[transition-state theory on RPBE with r2SCAN+rVV10's prefactor] a single Cu adatom on W(110) with Al in a quarter of its top layer (remark: not checked against measurements; the added element's arrangement is assumed): rate per path of hopping in the easiest direction (25 °C) = 56000 s⁻¹, rate per path of hopping in the easiest direction (100 °C) = 1.7e+06 s⁻¹, rate per path of hopping in the easiest direction (250 °C) = 8.7e+07 s⁻¹, rate per path of hopping in the easiest direction (400 °C) = 7.6e+08 s⁻¹
[r2SCAN+rVV10] N2O adsorption on Si0.5Ge0.5(100), each dimer OH-terminated at Si and H-terminated at Ge, in an alternating (zigzag) arrangement along the row, molecular adsorption, coverage 0.82 nm⁻² (remark: one random arrangement of the alloy; at best metastable, as a reacted form is lower in r2SCAN+rVV10): shortest hydrogen bond (O-H···O, from the surface's H to the acceptor) = 1.99 Å, largest change in N-O bond length on adsorption = 0.005 Å, largest change in N-N bond length on adsorption = -0.004 Å
[PBE0-D3(BJ)] the gas-phase reaction [InMe2Cl]2 → 2 InMe2Cl: dissociation enthalpy at 298 K = 130.9 kJ/mol, reaction entropy at 298 K and 1 bar = 165 J/(mol K)
[DFT-r2SCAN] amorphous In-Ga oxide (In:Ga = 3:1), In atom (neighbours O at 2.08, 2.08, 2.14, 2.18 and 2.29 Å; nearest metal In at 3.11 Å; 3.27 Å from the defect) at an O vacancy holding one H (charge 0; as H on metal; the missing O was bonded to 4 In; nearest metals In at 1.9 Å, In at 2.0 Å, In at 2.4 Å, In at 3.8 Å and In at 3.8 Å) (remark: not checked against measurements; a learned potential made the glass; it may ionize in a larger cell; this method's Ga and In couplings were 30 to 70% too small in two measured radicals; the isotropic part lacks core polarization; this form is never the stable one in HSE06): isotropic ¹¹⁵In hyperfine coupling = 178 MHz, principal ¹¹⁵In hyperfine value (smallest in size) = 174 MHz, principal ¹¹⁵In hyperfine value (middle in size) = 175 MHz, principal ¹¹⁵In hyperfine value (largest in size) = 187 MHz
[DFT (LDA)] GaN (wurtzite), Sc content 50% of cation sites, (0001) film, equibiaxial strain +2%, one SQS realization (Ga24Sc24N48), single polarization domain (remark: the same calculation in r2SCAN+rVV10 missed its lab check): piezoelectric constant d33,f of a clamped film (along its normal) = 33.35 pm/V
[r2SCAN+rVV10] α-cristobalite SiO2 cut along the (101) plane and hydroxylated to 4.9 Q³ Si–OH groups per nm², etch step (*O)2(*S)SiF + HF(g) + H2O(g) → (*O)2SiF2 + *SH + H2O(g) (HF breaking the Si-S back bond, with H2O as the proton's relay; S in place of one of the site's O neighbours), 1.63 nm² surface cell: lower bound on the transition state's imaginary frequency = 288 cm-1
[r2SCAN with semicore states] amorphous InGaZnO4 with a low mass density of 5.53 g cm⁻³, Zn atom (bonded to 4 O at 1.90 to 2.06 Å), quenched sample no. 5, free of defects (remark: such values missed their lab check; a learned potential made the glass): quadrupole coupling C_Q of ⁶⁷Zn = -22.4 MHz
[DFT-r2SCAN] sphalerite-type GaN with Ca and Si occupying 16.7% and 16.7% of the cation sublattice, respectively, no applied stress, one SQS realization with cell contents Ga32Ca8Si8N48 (remark: the same calculation in HSE06 missed its lab check): calculated band gap (counting any defect levels) = 1.82 eV
[RPBE//rev-vdW-DF2] TaSi2(s) formation via TaI5(g) + 13/4 SiH2Cl2(g) → TaSi2(s) + 5/4 SiI4(g) + 13/2 HCl(g) (remark: this method missed its lab check, putting depositions too far uphill): electronic reaction energy = 3.53 eV, reaction free energy with each gas at 1 bar (200 °C) = 1.49 eV, reaction free energy with each gas at 1 bar (300 °C) = 1.09 eV, reaction free energy with each gas at 1 bar (400 °C) = 0.69 eV
[rev-vdW-DF2] reaction acac* + HI* → Hacac* + I* on Mo(110), Hacac: acetylacetone (enol), acac: acetylacetonate (remark: this method missed its lab check): activation barrier from the separately adsorbed reactants = 0.07 eV
[PBEsol at r2SCAN's lattice] m-HfO2, B_i center, defect charge +3, C1 point symmetry (remark: the structure may be metastable in r2SCAN): mean distance from B to 2 O neighbours (for the defect's B) = 1.451 Å
[DFT-r2SCAN] In-Zn-O in the amorphous phase (In:Zn at. ratio 1:3), O atom (bonded to 1 In and 3 Zn; 2.78 Å from the defect) at interstitial H (charge -1; as H on metal; nearest metals Zn at 1.6 Å, Zn at 1.7 Å, In at 2.7 Å, Zn at 2.7 Å and In at 2.8 Å) (remark: such values missed their lab check; a learned potential made the glass; usually not the lowest form at this charge): quadrupole coupling C_Q of ¹⁷O = -3.33 MHz, field-gradient asymmetry η = 0.47
[scalar-relativistic CCSD(T)] neon–gallium neutral-atom pair in isolation, head-on impact, CM-frame energies, lowest electronic state obtained (remark: not checked against measurements; less sure, as one determinant describes the pair poorly): distance of closest approach (at 300 eV) = 0.634 Å
[DFT-HSE06] 4H-SiC, W_i center, overall spin moment 0 μB when the defect charge is +2, 1 μB when it is +1: mass-weighted displacement ΔQ between the charge states (+2/+1) = 2.58 amu^½ Å, largest displacement of an atom between the charge states (+2/+1) = 0.31 Å
[DFT-HSE06] β-Si3N4 (space group P63/m), Nb on Si's site, net spin 2 μB at charge -1 and 1 μB at charge -2 (remark: such values missed their lab check): emission width at 0 K (hole capture at charge -2) = 0.64 eV
[ωB97M(2)//PBE0-D3(BJ)] the gas-phase reaction GaCl2(NSi2H6) → GaCl2 + NSi2H6, NSi2H6: disilylamido (remark: not checked against measurements): bond dissociation enthalpy at 298 K = 394.4 kJ/mol